the reaction CH3CH2CH2* → CH3CH2CH* + H* on Ir(100) | harmonic transition-state theory on rev-vdW-DF2 (remark: this method missed its lab check on barriers) | log10 of the rate constant of the forward reaction in s⁻¹ at 200 °C: 12.6 | log10 of the rate constant of the forward reaction in s⁻¹ at 300 °C: 12.7 | log10 of the rate constant of the forward reaction in s⁻¹ at 400 °C: 12.7 | log10 of the reverse rate constant in s⁻¹ at 300 °C, per site at unit coverages: 7.6